Simulation summary

Cu interstitial migration in CdTe (path: the lowest for long-range travel, charge +1) was studied in DFT-HSE06 (remark: a rival form or path lies close; not checked against measurements), where its lowest eigenvalue of the saddle-point elastic dipole tensor relative to the orientation-averaged ground state (positive for lattice expansion) equals -2.0 eV, its intermediate principal component of the activation elastic dipole, saddle point minus orientation-averaged ground state (positive if it expands the crystal) equals -1.9 eV and its largest eigenvalue of ΔPij = Pij(saddle) − ⟨Pij(ground state)⟩ averaged over orientations (positive for lattice expansion) equals 0.8 eV.
Within TASK, interstitial carbon close to the interface of SiO2 with the (11-20) face of 4H-SiC (2.5 Å into the amorphous SiO2 from interface 2, bonded to 2 O + 1 Si at charge +2, bonded to 2 O + 1 Si at charge -2) (remark: one site in one model; shallow levels aren't counted; includes a wider rearrangement of the stack; its rebonding leaves an atom further out short of a bond; the defect moves or rebonds away from this site) is found to have a favoured charge state with the Fermi energy at the 4H-SiC VBM of 1 e and a most stable charge state when EF lies at the CBM of 4H-SiC of -1 e.
A gain peak (mostly the O-H stretch of hydrogen-bonded OH bonded to Si) in the infrared difference spectrum (after less before, reacting groups only, field normal to the surface, 20 cm-1 line width) of the step O-SiMe3* + ZrCl4 → O-ZrCl3* + SiMe3Cl (earlier: SiMe3(NMe2) binds at O-H and loses NMe2 as HNMe2) on hydroxylated (101) face of α-cristobalite SiO2 with 4.9 OH nm⁻² present as single silanols (1.6 nm² cell) was studied in r2SCAN+rVV10 (remark: such values missed their lab check in r2SCAN+rVV10; the product may have lower forms), where its harmonic wavenumber equals 3623 cm^-1.
the gas-phase dissociation Te(NHMe)(NEtMe) → Te(NEtMe) + NHMe was studied in r2SCAN-D4//ωB97X-D3(BJ) (remark: not checked against measurements), where its energy required to break the bond at T = 0 K equals 1.73 eV.
A pair made of substitutional Ta on the Zr site and substitutional La on the Zr site in baddeleyite (ZrO2) (charge -1, spin 1/2, about C1 symmetry, nucleus: Zr with 7 O at 2.02 to 2.29 Å, 3.96 Å from the atom with the most spin) was studied in r2SCAN on HSE06 geometries (remark: not checked against measurements), where its quadrupole interaction constant eQV_zz/h for zirconium-91 equals -30.5 MHz.
The removal of one surface atom as PI3(g) on InP(110) + 4.1 I/nm² (adsorbed on the bare surface) (1.47 nm² cell) was studied in HSE06//r2SCAN+rVV10 (remark: not checked against measurements; a rebuilt layer, which a real surface needn't reach; an upper bound), where its lowest-energy removal cost among the sites examined, any ligands taken off the surface equals 5.65 eV.
An O atom (of a hydroxyl; neighbours Ga at 1.88 Å (which has 4 O), Ga at 1.93 Å (5 O); H at 0.973 Å; 0.97 Å from the defect) at interstitial H (charge +1; as a hydroxyl; nearest metals Ga at 2.5 Å, Ga at 2.6 Å, Ga at 2.7 Å, Zn at 2.9 Å and Ga at 2.9 Å) in amorphous oxide of Ga and Zn in the atomic ratio 2:1 (1 eV broadening, energy scale calibrated to ZnO's measured peak) was studied in r2SCAN with half a core hole (remark: such values missed their lab check; a learned potential made the glass; includes a lasting rearrangement of the glass), where its rising-edge energy at 0.25 Mb in the O K-edge absorption spectrum equals 534.89 eV, its O K-edge XAS centroid (528–548 eV) equals 540.73 eV, its 1st peak energy in O K-XANES (of 2 peaks) equals 539.2 eV and its O K-edge photoabsorption peak location (no. 2 of 2) equals 545.3 eV.
Within PBEsol ΔSCF on r2SCAN+rVV10 geometries, a Cl atom (bonded to 2 Hf of the surface) of reacted SiCl4 (split into Cl3Si (on O) and Cl (on Hf)) on amorphous HfO2 surface at a coverage of 6.7 F atoms per nm² (coverage 0.84 per nm²) (remark: its lab check passed, but had no case like this; one small patch, and a learned potential made the glass; the surface is metastable, as it has a lower form; other products may be lower) is found to have a Cl 2p3/2 BE (vs. E_vac of the adsorbate-free surface, one-point calibration to experiment) of 203.93 eV.
Within DFT-r2SCAN, an O atom (bonded to 1 In and 2 Ga; 3.57 Å from the defect) at interstitial H (charge +1; as a hydroxyl; nearest metals Ga at 2.4 Å, Ga at 2.5 Å, In at 2.5 Å, Ga at 2.6 Å and In at 2.8 Å) in amorphous oxide of In and Ga in the atomic ratio 1:2 (remark: not checked against measurements; a learned potential made the glass; without the cell's charged background, about 0.2 eV higher per unit of positive charge; with the core hole its sign may differ) is found to have an initial-state O 1s core-level binding energy shift relative to the O average in the defect-free film of 0.23 eV and an O 1s binding energy shift in the initial-state approximation, relative to the same atom without the defect of 0.07 eV.
Within LAK on r2SCAN geometries, an O atom (bonded to 3 Ga at 1.83 to 1.85 Å) in amorphous-phase Ga2O3 (defect-free, quenched sample 8) (remark: such values missed their lab check; a learned potential made the glass) is found to have a ¹⁷O QCC (C_Q) of 4.79 MHz.
Within r2SCAN+rVV10, a single Cr adatom on Fe(100) (remark: this method missed its lab check on metal adatoms; functionals disagree on its spin) is found to have an E_ads (vs. isolated atom, negative = bound) of -2.792 eV.
The etch step F2(g) → F (on a further Ge) + F (on its neighbour Si and the site's own Ge), with the surface's Si-Ge (the named bond) parted (the first reaction of F2 near the Ge-Si back bond of (*Si)2(*SiF)GeF) on Si0.5Ge0.5(100)-(2×1), with one F on each dimer atom (near the site: one Si atom starts bonded to Si at 2.35, Ge at 2.39, Ge at 2.40, Ge at 2.40 Å, 1.22 nm² cell) was studied in r2SCAN+rVV10 (remark: this method missed its lab check on barriers; another bond may react more easily; one random arrangement of the alloy), where its activation energy from the adsorbed state equals 0.05 eV, its transition-state energy relative to the separated reactants equals -0.22 eV, its backward reaction barrier equals 4.84 eV and its max_(i<j) (Ej − Ei) along the reaction path equals 0.05 eV.
A Si atom (bonded to 1 O at 1.78 Å and 2 Si at 2.36 to 2.37 Å; 0.0 Å from the defect's centre; 0.3 Å into the Si from the interface) at a Si dangling bond (backed by two Si and one O) (charge -1; 0.3 Å into the Si from the interface) in a stack of Si(001)–HfSiO4 interface was studied in DFT-HSE06 (remark: one small model of the interface), where its q_IAO(Si) in the ground state equals 0.11 e.
Rh(EtCp)(CO)2 adsorbed on Rh(111) precovered with 7.6 O per nm² (1.57 nm² cell) was studied in r2SCAN+rVV10//rev-vdW-DF2 (remark: the same calculation in rev-vdW-DF2 missed its lab check on clean surfaces; the layer rearranges into a higher form than its reference, and a lower one may exist; it may split as it lands; the layer has a lower arrangement that the search missed; the search may have missed a lower arrangement of the layer; the slab's lower magnetic state isn't used), where its adsorption energy difference from the bare surface (positive if weaker) equals 0.87 eV.
An O atom (bonded to 2 In and 1 Ga; 3.80 Å from the defect) at an O vacancy with one H 4.1 Å away (charge +1; as H on metal; the missing O was bonded to 3 Ga; the metals nearest to the vacant site are Ga at 2.2 Å, Ga at 2.6 Å, Ga at 2.9 Å, Ga at 3.1 Å and Ga at 3.1 Å) in amorphous oxide of In and Ga in the atomic ratio 1:5 was studied in HSE06 on r2SCAN geometries (remark: such values missed their lab check; a learned potential made the glass), where its ¹⁷O QCC (C_Q) equals 4.75 MHz.
Within DFT-PBEsol, a 5-atom Fe cluster on β-Si3N4(10-10) with 4.5 NH2 and 4.5 NH per nm² (lowest form found, unreacted with the surface) (remark: the same calculation in r2SCAN+rVV10 missed its lab check; rests on an intact structure that is metastable against reacting with the surface) is found to have an energy to split into supported clusters of 3 and 2 atoms of 3.82 eV.
Within LAK on r2SCAN geometries, heavily vanadium-doped 3C-SiC (F-43m, doping concentration 3.0×10²¹ cm⁻³, 6.25% Si-site substitution) (periodic array of neutral dopants, at the undoped r2SCAN lattice, site symmetry -42m, no spin-orbit coupling) (remark: not checked against measurements; another form is close in energy, and other methods may prefer it) is found to have a vanadium character of the conduction band edge of 16 % and a spin splitting at the bottom of the conduction band (E_minority − E_majority) of 0.050 eV.
Within r2SCAN+rVV10 on r2SCAN geometries, iridium interstitial in amorphous GeS2 (mean over cells' lowest sites) (remark: not checked against measurements; a learned potential made the glass; the guest binds to a flaw of the glass in some cells; charge or spin leaves the guest in some cells; a charge between them is left out, as it didn't stay on the guest; inside a band) is found to have a (+3/+1) defect level above the top of the valence band of -0.48 eV.
the reaction CH3NC* → CH3N* + C* on Sc/Si-terminated ScSi(010) (axes c < a < b) was studied in RPBE//rev-vdW-DF2, where its energy barrier for the surface reaction from the adsorbed initial state equals 1.28 eV.
Within HSE06 ΔSCF on r2SCAN geometries, a pair made of a Na interstitial defect and substitutional Pt in Si (charge +1, atom: Si with 3 Si at 2.30 to 2.51 Å, 1 Pt at 2.39 Å and 1 Na at 2.58 Å, 2.4 Å from the defect) (remark: such values missed their lab check; the ground state's spin is unsure; one k-point can split like atoms by about 0.3 eV; the frozen core may make Si's shifts 10 to 20% too large) is found to have a Si 2p binding energy shift with respect to the pristine bulk of 0.48 eV.
Within DFT-r2SCAN, substitutional Ba on the Ge site in rutile GeO2 (P4_2/mnm, #136) is found to have a Q_Bader(Ba), q = 0 of 1.84 e, a Q_Bader(Ba), q = -1 of 1.64 e and a Q_Bader(Ba), q = -2 of 1.51 e.
Within harmonic transition-state theory on optB88-vdW//rev-vdW-DF2, CH3CH2I(ads) → CH3CHI(ads) + H(ads) on Mo(110) at a PhEt precoverage of 1.7 nm⁻² (1.75 nm² cell, PhEt: ethylbenzene) (remark: the same calculation in rev-vdW-DF2 missed its lab check on clean surfaces' barriers; the barrier may be far too high, as the path may not begin at the reactant's lowest pose; the layer rearranges into a higher form than its reference, and a lower one may exist; the search may have missed a lower arrangement of the layer; the path may rise further; only an estimate, as no saddle converged; further bonds break past the saddle) is found to have a log10(kf/s⁻¹) at 200 °C of -4.7, a log10(kf/s⁻¹) at 300 °C of -1.6 and a log10(kf/s⁻¹) at 400 °C of 0.6.
orthorhombic antipolar Hf0.75Zr0.25O2 (space group No. 61, Pbca) containing germanium on 6.25% of its cation sites (stress-free, one quasi-random Hf23Zr7Ge2O64 cell) was studied in DFT (LDA) (remark: not checked against measurements), where its E − E_Pca2_1 equals -0.8 meV per formula unit.
An O atom (bonded to 1 Ga and 2 Zn; 3.37 Å from the defect) at an O vacancy holding two H (charge 0; as two H on metals; the missing O was bonded to 2 In and 1 Ga; nearest metals Ga at 1.8 Å, In at 2.1 Å, In at 2.5 Å, Ga at 3.0 Å and Zn at 3.0 Å) in In-Ga-Zn oxide (amorphous, 2:3:1 metal atomic ratio) was studied in LAK on r2SCAN geometries (remark: such values missed their lab check; a learned potential made the glass), where its ¹⁷O QCC (C_Q) equals 4.15 MHz.